Calculated properties

Q: What does GGA-PBEsol give for Al2As5In4P in P3m1?
A: The single-crystal elastic constant C13 is 33.30 GPa, the single-crystal elastic constant C33 is 126.4 GPa, the single-crystal elastic constant C44 is 24.49 GPa, the ν_H is 0.291, the Vickers hardness (empirical model) is 4.558 GPa and the longitudinal wave velocity of the polycrystalline aggregate is 4.565 km s⁻¹.

Q: What does r2SCAN+D3(BJ) give for GaO8V3 in Cm (-1.2% uniaxial deformation along [010])?
A: The net magnetization is 0.17 μB/atom.

Q: What does HSE give for HfPdTe4 in P-3m1?
A: The computed band gap E_g is 0.00 eV.

Q: What does r²SCAN give for AgKO2 in C2/c (under biaxial strain of +1.5% in the (001) plane)?
A: The lowest q = 0 optical phonon frequency ν_opt (minus sign if imaginary) is 95.15 cm^-1, the direction-averaged optical dielectric constant is 3.703 and the n_∞ (orientational average) is 1.924.

Task: estimate the PET-OMat-S (machine-learned potential) result for As2BGa2Sb in P3m1.
Answer: lowest q = 0 optical phonon frequency ν_opt (minus sign if imaginary) 52.63 cm^-1, Tr(κ_L)/3 at 300 K 29.24 W/m·K, κ_L perpendicular to c at 300 K 32.46 W/m·K, c-axis component of the lattice thermal conductivity tensor at 300 K 22.81 W/m·K and mean κ_lat of the monoisotopic crystal at T = 300 K 30.06 W/m·K

Task: estimate the GGA-PBEsol result for Al2GaO6Sc in R3m.
Answer: single-crystal elastic constant C13 122.4 GPa, single-crystal elastic constant C33 329.1 GPa, single-crystal elastic constant C44 108.7 GPa, ν_H 0.311, longitudinal wave velocity of the polycrystalline aggregate 8.638 km s⁻¹ and polycrystalline transverse sound velocity 4.522 km s⁻¹

Q: What does r²SCAN give for fluorite-type Al2Pt in Fm-3m (+2.4% uniaxial deformation along [111]) (remark: without LO-TO splitting)?
A: The top zone-centre optical mode is 294 cm^-1.

Q: What does PBEsol+SOC give for Al2CoFeMn2 in I4/mmm?
A: The net magnetization is 1.38 μB/atom.

Task: estimate the HSE result for InRhZr4 in P4/mmm (remark: without LO-TO splitting).
Answer: top zone-centre optical mode 233 cm^-1

Q: What does GGA-PBEsol give for P2ScTaTi2 in I4mm?
A: The mean atomic volume is 15.1 Å3/atom.

Task: estimate the r²SCAN result for F3Na3O3W in R3 (+2.4% [0001] uniaxial strain, lateral dimensions fixed).
Answer: static dielectric constant 6.1

Q: What does MACE-MPA-0+D3(BJ) (machine-learned potential) give for In3Ga5P2As6 in R3m (-0.8% biaxial strain in the (0001) plane) (remark: without LO-TO splitting)?
A: The top zone-centre optical mode is 357 cm^-1.